Ag5Fe4 in I4/mmm / DFT-LDA / net magnetic moment 1.16 μB/atom
monoclinic yttrium niobate / HSE06 hybrid DFT / formation energy -3.31 eV/atom